DFT results

* Ag3VSSe3 (space group R3m), Cl substituting for S, 1 in 4: WC net spin magnetization integrated over the cell 1 Bohr magnetons, largest atomic spin magnetic moment 1.194 Bohr magnetons
* Co₅Sb₅Ta₄ (space group I4̄), point defect Fe_Co (7-fold site), 1 out of 10: BEEF-vdW net spin magnetization integrated over the cell 1 Bohr magnetons, largest atomic spin magnetic moment 0.934 Bohr magnetons
* rutile-type O₂Si, point defect Na_Si, with 12.5% sodium: LMBJ net spin magnetization integrated over the cell 3 Bohr magnetons, largest atomic spin magnetic moment 0.483 Bohr magnetons
* Hg₂S₆SeZn₅ (space group Cm), point defect N_S (site 1 of 6), with 16.7% nitrogen: r2SCAN+D3(BJ)-ATM (remark: doubtful) net spin magnetization integrated over the cell 0.415 Bohr magnetons, largest atomic spin magnetic moment 0.124 Bohr magnetons
* At, Te substituting for At in a sheet, 1 in 32: r²SCAN net spin magnetization integrated over the cell 1 Bohr magnetons, largest atomic spin magnetic moment 0.376 Bohr magnetons
* AlCoMn₂ (space group F4̄3m), point defect Pd_Al, 1 out of 8: r²SCAN (remark: doubtful: the moment doesn't fit the electron count, so bands are partly filled on this k-mesh) net spin magnetization integrated over the cell 61.65 Bohr magnetons, largest atomic spin magnetic moment 3.551 Bohr magnetons
* BeAg2SiS4 (space group I-4), Sb substituting for Si, 1 in 5: r²SCAN net spin magnetization integrated over the cell 1 Bohr magnetons, largest atomic spin magnetic moment 0.131 Bohr magnetons
* CoTeBr (space group Cm), neutral Co vacancy, 36-atom cell: B3PW91 net spin magnetization integrated over the cell 1 Bohr magnetons